{"compound": "NO adsorbed on Ru(0001) precovered with 9.8 O per nm²", "system": "1.02 nm² cell", "method": "rev-vdW-DF2", "minimum adsorbate–surface N–Ru distance [Å]": 1.76, "N–O bond length in the adsorbate [Å]": 1.16}